As2Sb2S3Se3 (R3m) / HSE06+D3(BJ) / calculated direct band gap: 0.697 eV / hole effective mass mh* harmonically averaged over directions: 1.029 m₀
ZrSnS3Se (C2/m) / r2SCAN / calculated direct band gap: 0.323 eV
CsBrF2 (R-3m, No. 166) / r2SCAN-L / calculated direct band gap: 3.328 eV
Cu2InGaSe3S (P1, No. 1) / HSE06 / calculated direct band gap: 1.255 eV
Cd3ZnSeTe3 (R3m, No. 160) / LDA / calculated direct band gap: 0.193 eV
Mg3Zn5S5Se3 (P3m1, No. 156) / HSE06 / calculated direct band gap: 2.639 eV
rock salt barium monotelluride (Fm-3m, No. 225) / HSE06 / calculated direct band gap: 2.761 eV
CdPb2S3 (Immm, No. 71), +1.6% biaxial strain in the (001) plane / DD-RSH-CAM / calculated direct band gap: 1.720 eV